Calculated properties

compound & symmetry & case & theory & remark & result \\
\hline
NH$_{2}$/NH-terminated amorphous Si$_{3}$N$_{4}$ (4.3 NH$_{2}$/nm², 4.3 NH/nm²) & - & Mo(CO)6 adsorbed on a full inhibitor layer of HCOOH (bound by HCOOH + NH2* → CHO2* + NH3; 4.3 per nm²), 1.16 nm² of surface per supercell & transition-state theory on r2SCAN+rVV10 & not checked against measurements; one patch of a glass that a learned potential made; the slab has a lower form; with estimated vibrations & Arrhenius E$_{des}$ for intact molecular desorption at 250 °C 0.45 eV; log10 A (s⁻¹), molecular desorption, 250 °C 16.4; base-10 logarithm of the rate constant for desorption of the intact molecule in s⁻¹ at 150 °C 11.0; base-10 logarithm of the rate constant for desorption of the intact molecule in s⁻¹ at 250 °C 12.1; base-10 logarithm of the rate constant for desorption of the intact molecule in s⁻¹ at 350 °C 12.8 \\
monoclinic hafnium(IV) oxide & - & N in an interstitial position (N$_{i}$), net spin moment: 0 μB for charge +1, 1 μB for charge 0, metastable defect configuration for charge +1 & r2SCAN meta-GGA & - & mass-weighted structural difference ΔQ = (Σ m$_{i}$ ΔR_i²)^½ between charge states +1 and 0 7.02 amu^½ Å; largest atomic displacement between the +1 and 0 charge states 0.93 Å \\
clean Ru(0001) & - & surface Ru atom (bonded to H and 9 Ru; level with the adsorbate-free surface's top heavy atom; one of 2 alike) beside the adsorbed product of the step OMe* → H2C=O* + H* (earlier: OMe is adsorbed alone), surface coverage 0.99 nm⁻² & PBEsol ΔSCF on r2SCAN+rVV10 geometries & the product may have lower forms & binding energy E$_{b}$ of the ruthenium 3d5/2 level with respect to the Fermi energy after calibration to one experimental line 279.70 eV; Ru 3d5/2 binding energy shift relative to the substrate peak -0.30 eV \\
IrAl(110) slab with one Ti atom substituted at the Al site 2.2 Å below its Al/Ir-terminated surface & - & - & r2SCAN+rVV10 on rescaled rev-vdW-DF2 geometries & the same calculation in rev-vdW-DF2 missed its lab check on pure metals & ΔE$_{sub}$ (Ti from Ti(s), Al to Al(s)) -0.34 eV; energy of the impurity at this site relative to the same kind of site 4.4 Å deep (negative means more stable here) -0.33 eV \\
N-vacancy defect near the interface of pseudomorphically strained Al$_{0.25}$Ga$_{0.75}$N on GaN(0001) & - & in GaN, 0.9 Å from interface 2 (GaN (000-1), N face, against Al$_{0.25}$Ga$_{0.75}$N), 1 Al + 3 Ga neighbours & HSE06 hybrid DFT & one site in one model; one charge is only metastable; this method missed its lab check & vertical CTL from q = 0 to q = -1 with respect to the GaN VBM 3.85 eV; Franck-Condon shift in the final state of the 0 → -1 charge transition 0.51 eV; vertical CTL from q = -1 to q = 0 with respect to the GaN VBM 2.58 eV; Franck-Condon shift in the final state of the -1 → 0 charge transition 0.76 eV; mass-weighted atomic displacement on charge capture or emission, ΔQ (0/-1) 2.9 amu^½ Å \\
otherwise H-saturated Ge(001)(2×1) & - & reaction SnH4(g) → SnH3* + H* (dissociative adsorption) at the two atoms of one dimer (bare Ge and bare Ge), slab model with a 2.56 nm² lateral cell & RPBE//r2SCAN+rVV10 & r2SCAN+rVV10 missed its lab check on barriers & activation energy from the adsorbed state 0.04 eV; relative energy of the transition state (zero = separated reactants) 0.20 eV; reverse barrier height E$_{b}$,rev 1.48 eV; overall barrier height, largest energy difference between any state and a later, higher one 0.20 eV \\
the gas-phase ion-pair formation e⁻ + ZnCl(OMe) → ZnCl⁻ + OCH3⁺ (rearranged) + e⁻ & - & - & PBE0-D3(BJ)//ωB97X-D3(BJ) & not checked against measurements & thermochemical threshold E$_{th}$(0 K) 8.56 eV \\
one Au adatom on H/Si(100)-(2×1) with H–Si–Si–H dimers & - & - & HSE06//r2SCAN+rVV10 & the same calculation in r2SCAN+rVV10 missed its lab check on barriers; it has partly or wholly broken a bond of the surface & E$_{d}$ (hopping, second easiest direction) 1.216 eV \\
bare TiSi$_{2}$ (001) substrate (C54 phase) & - & Cl atom (bonded to Si; Cl-Si 2.09 Å) of intact adsorbed Si2Cl6, surface coverage 0.64 nm⁻² & RPBE ΔSCF on r2SCAN+rVV10 geometries & not checked against measurements; the thin slab distorts; the surface is metastable, as it has a lower form; partly dissociated, with a bond stretched by over 18%; at best metastable, as a reacted form is lower; a bond of the surface opens & Cl 2p3/2 XPS chemical shift referenced to Cl bonded to Si in the free Si$_{2}$Cl$_{6}$ molecule after addition of the adsorbate-free surface's work function -3.61 eV \\
one Bi atom on substrate-free monolayer 1H-WSe$_{2}$ with a W-centred vacancy including three of its first-shell Se atoms (cut from the top face) & - & at the first-order saddle point of the penetration path & r2SCAN+rVV10 & - & deformation energy, E$_{def}$, of the 2D sheet 1.95 eV \\
amorphous InZnO_x (In/Zn = 5/1) & - & O atom (of a hydroxyl; neighbours In at 2.14 Å (which has 5 O), Zn at 2.46 Å (5 O), In at 2.48 Å (6 O), In at 2.52 Å (6 O); H at 1.012 Å; 1.01 Å from the defect) at interstitial H (charge -1; as a hydroxyl; nearest metals In at 2.6 Å, In at 2.7 Å, In at 2.8 Å, In at 2.9 Å and In at 2.9 Å) & r2SCAN ΔSCF & a learned potential made the glass; it may ionize in a larger cell; metals trap two of the electrons, and in HSE06 such forms are almost never as stable as charge +1; includes a lasting rearrangement of the glass; without the cell's charged background, about 0.2 eV higher per unit of positive charge & O 1s binding energy relative to the average for oxygen in the defect-free film 1.41 eV \\
indium monophosphide & F-43m, cubic & sheared along [001] on (110), cell otherwise free to relax & DFT (PBEsol) & not checked against measurements & shear strain (engineering) at peak stress 26.2 % \\
Cl at the Σ13 (431)[-111] symmetric tilt grain boundary in fcc Cu & - & substituting for Cu 0.9 Å from the boundary plane, one solute atom per 0.98 nm² & r2SCAN meta-GGA & this method missed its lab check & solute segregation energy, referenced to a substitutional site in bulk Cu (negative values favour segregation) -0.92 eV \\
single gas-phase pair of neutral Mg and Ti atoms & - & lowest electronic state found, relative to the separated-atom limit & scalar-relativistic Hartree-Fock & not checked against measurements & two-body interaction energy at 0.45 Å separation 820.5 eV; two-body interaction energy at 0.5 Å separation 601.0 eV; two-body interaction energy at 0.6 Å separation 348.3 eV; two-body interaction energy at 0.7 Å separation 221.8 eV; two-body interaction energy at 0.8 Å separation 151.7 eV; two-body interaction energy at 0.9 Å separation 105.3 eV \\
gaseous SbH2(SH) & - & name: dihydrido(sulfanyl)antimony & binary-encounter-Bethe (BEB) theory on Hartree-Fock orbitals with an ωB97M-V threshold & not checked against measurements & total electron-impact ionization cross section Q$_{ion}$(10 eV) 0.101 Å²; total electron-impact ionization cross section Q$_{ion}$(12 eV) 0.906 Å²; total electron-impact ionization cross section Q$_{ion}$(15 eV) 2.51 Å²; total electron-impact ionization cross section Q$_{ion}$(20 eV) 4.99 Å²; total electron-impact ionization cross section Q$_{ion}$(30 eV) 7.91 Å²; total electron-impact ionization cross section Q$_{ion}$(50 eV) 9.56 Å² \\
LiPtGa$_{2}$ & Fm-3m, cubic & monocrystalline, zero surface specularity, mean over crystallographic orientations & r2SCAN + a Boltzmann size-effect model & not checked against measurements; its bulk resistivity comes from a calculation that missed its lab check & resistivity of a 5 nm wide square wire at 295 K 32.0 uOhm cm; resistivity of a 10 nm wide square wire at 295 K 21.2 uOhm cm; resistivity of a 20 nm wide square wire at 295 K 15.7 uOhm cm; resistivity of a 50 nm wide square wire at 295 K 12.5 uOhm cm \\